DFT results

* ScAl<sub>7</sub>N<sub>8</sub> (Cm, #8), As<sub>N</sub> center, chemically ordered alloy, host site 2a with 4-fold Al coordination, d<sub>avg</sub> = 1.94 Å, in the growth limit that most favors the defect, μ_As = 0 eV and μ_N = -1.17 eV vs. the elements: r2SCAN with HSE06 band edges (remark: the host itself is unstable; the chemical potentials are unsure; not checked against measurements) defect formation energy at the valence band maximum (q = +2) 0.61 eV, defect formation energy at the valence band maximum (q = 0) 2.90 eV, defect formation energy at the valence band maximum (q = -2) 14.32 eV, E<sub>form</sub> (E<sub>F</sub> at midgap) 2.90 eV
* aqueous conversion of [Cr(C3H2O4)(H2O)4]⁺ (octahedral, quartet, ligand bound by 2 carboxyl O) to [Cr(C3H3O4)(OH)(H2O)4]⁺ (octahedral, quartet, ligand bound by 1 carboxyl O, protonated at carboxyl O), balanced by liquid water; ligand, in any protonation state: malonate: r2SCAN-D4/SMD//B3LYP-D4 with no outer waters (remark: not checked against measurements) ΔG° at 25 °C 31.2 kJ mol⁻¹
* one Au atom on free-standing monolayer 1H-WS2 with a vacancy of one W and three of its S neighbours (cut from the upper face): HSE06+rVV10 on r2SCAN+rVV10 geometries (remark: the same calculation in r2SCAN+rVV10 missed its lab check) E<sub>b</sub> at the lowest-energy site, relative to the free atom (positive = bound) 3.32 eV, energy of the transition state for crossing the sheet, with the free atom as zero -2.68 eV, most favourable site energy, adatom on the perfect sheet taken as zero -2.59 eV, ΔE<sub>TS</sub> for passing through the sheet (ref. adatom on pristine sheet) -1.95 eV
* zinc-blende InP (F-43m), Mg on In's site, charge -1, no free-carrier scattering, 1e20 defects/cm³: r2SCAN + T-matrix and Boltzmann transport (remark: this method missed its lab check on dopants that give free carriers; the defect's scattering is probably a little low; the change in the bonds probably reaches beyond the atoms calculated) average phonon-defect relaxation rate 1/τ at 0.5 THz, force-constant change only 0.013 ns⁻¹, average phonon-defect relaxation rate 1/τ at 1 THz, force-constant change only 0.30 ns⁻¹, average phonon-defect relaxation rate 1/τ at 1.5 THz, force-constant change only 3.0 ns⁻¹, average phonon-defect relaxation rate 1/τ at 2 THz, force-constant change only 11 ns⁻¹, average phonon-defect relaxation rate 1/τ at 3 THz, force-constant change only 15 ns⁻¹
* bare TiN(100) surface, bis(ethylcyclopentadienyl)ruthenium adsorbed on a full inhibitor layer of ethanol (bound by EtOH → C2H5O* + ½ H2; 6.7 per nm²), A = 1.78 nm² per cell: r2SCAN+rVV10 shortest H(molecule)–H(inhibitor) distance 2.23 angstrom, precursor Ru height above the top non-hydrogen atom of the undisturbed layer 3.7 angstrom, sum of the Bader net atomic charges over the adsorbed molecule 0.00 e
* gas-phase DEA reaction SnFI + e⁻ → SnF + I⁻: CCSD(T)//ωB97X-D3(BJ) (remark: not checked against measurements) thermodynamic threshold (T = 0 K) -0.20 eV
* wurtzite-type AlN with gadolinium substituted on 16.7% of the cation sites, (0001) layer biaxially strained by -3%, one Al<sub>40</sub>Gd<sub>8</sub>N<sub>48</sub> quasirandom cell, no configurational averaging: r²SCAN (remark: the same calculation in HSE06 missed its lab check; 4f levels left out) calculated band gap E<sub>g</sub> (counting any defect levels) 3.81 eV
* the reaction NH3* + F* → NH2* + HF* on Si-terminated C54-TiSi2(111): harmonic transition-state theory on optB88-vdW//rev-vdW-DF2 (remark: the same calculation in rev-vdW-DF2 missed its lab check on barriers) 200 °C forward rate constant per site at unit coverages, log10(k/s⁻¹) 3.1, 300 °C forward rate constant per site at unit coverages, log10(k/s⁻¹) 4.8, 400 °C forward rate constant per site at unit coverages, log10(k/s⁻¹) 5.9, common logarithm of the rate constant of the back reaction in s⁻¹ per site, at 300 °C and unit coverages 11.0
* gas-phase reaction ZnEt2 + H2S → ZnEt(SH) + C2H6: r2SCAN-D4//PBE0-D3(BJ) (remark: not checked against measurements; the barrier from the reactants' complex may be much higher) enthalpy of activation at 298 K (one step, relative to separated reactants) 45.6 kJ mol⁻¹
* Ti substituting for Si at the coincidence interface of C54 TiSi2(001) with Si-terminated 3C-SiC(111), interfacial area of 0.59 nm² per antisite, 3:7 surface-cell matching, rotated 10.7°, strains of 1.6% and 1% applied to SiC, a the shortest and c the longest lattice axis: r²SCAN (remark: not checked against measurements; an idealized interface, with no sites tried inside the SiC; includes a transfer of charge that parted faces wouldn't have) free-surface segregation energy from a substitutional site in bulk TiSi2 (negative if bound) (antisite atom on the SiC fracture surface) -0.56 eV
* added Sb atom in organosilicate glass (SiCOH), methyl-to-silicon ratio 2:3, defect charge 0, energetically preferred site of each cell, arithmetic mean over cells: HSE06 on r2SCAN geometries (remark: not checked against measurements; the glass is a bond-switching model) solution energy relative to a free Sb atom -0.24 eV
* theta-copper dialuminide (I4/mcm, #140): RPBE + Boltzmann transport (remark: the same calculation in r2SCAN missed its lab check) ρ<sub>ph</sub> along the a axis at 373 K 7.38 μΩ·cm, phonon-limited electrical resistivity along c at 373 K 6.90 μΩ·cm, direction-averaged phonon-limited resistivity at 373 K 7.21 μΩ·cm